[r2SCAN meta-GGA] Ni5Rh4Zn (C2/m, monoclinic): formation enthalpy = 0.0 eV/atom
[r2SCAN meta-GGA] SrZnIn3 (I4mm, tetragonal): calculated bandgap energy = 0.0 eV
[r2SCAN + spin-orbit coupling] CoBe (Pm-3m, cubic): spin-only saturation magnetization μ₀M_s = 0.33 T
[r2SCAN shifted to the HSE06 gap] Li3LaY2Se6 (C2/m, monoclinic): long-wavelength refractive index = 2.45, electronic dielectric constant = 5.98, 589 nm refractive index = 2.62, double refraction at long wavelengths = 0.096, Δn(589 nm) = 0.125, direct absorption onset at α = 1 μm⁻¹ = 3.38 eV
[r2SCAN meta-GGA] Cd2Ge3O8 (C2/m): formation enthalpy = -1.7 eV/atom
[r2SCAN meta-GGA] RbK2IrO2 (Pnnm, orthorhombic): V/N = 23 Å³/atom
[r2SCAN meta-GGA] K3IrF8 (I4/mmm): electron band mass = 23.00 m_0
[r2SCAN+rVV10] Sr3Ag2Sb3 (Cmcm, orthorhombic): DOS at the Fermi level = 0.28 per eV per atom